Calculated properties

BaPtO2 in Cmcm
functional: r2SCAN + SOC
remark: The undoped crystal's own electrons and holes change the coefficient by 10 μV/K or more up to 10¹⁸ per cm³ at 900 K, and the second set's often at heavier doping and lower temperature too. Those values hang on the gap, and on giving electrons and holes the same relaxation time. r2SCAN usually makes a gap too narrow. HSE06 gives these bands a gap of 1.85 eV
undoped Seebeck coefficient with scattering by density of states (600 K): -808 μV/K
undoped Seebeck coefficient with scattering by density of states (900 K): -507 μV/K